formula, symmetry, theory, net magnetization [μ_B/atom]
vanadium silicide V6Si5, Ibam, r²SCAN, 0.12